PET-MAD-S 1.6 (machine-learned potential) predicts that the (110) facet of monoclinic V6C5 [C2/m] (t_film = 12.5 Å) has a surface energy of 2.90 J/m2.
HSE predicts that the Pt(i) (q = 0) defect in monoclinic Ti3Pt4Si4 [C2/m] (33-atom simulation cell, with respect to the elemental phases) (remark: doubtful: it includes the strain energy of another functional's geometry) has a formation energy of 1.18 eV.